Computed values

Compound, Method, Shortest N–Ir bond length between adsorbate and surface [Å], Nitrogen–nitrogen bond length in the adsorbate [Å], d_N–H of the adsorbed species [Å]
NHN on the (211) surface of iridium, rev-vdW-DF2, 1.92, 1.27, 1.03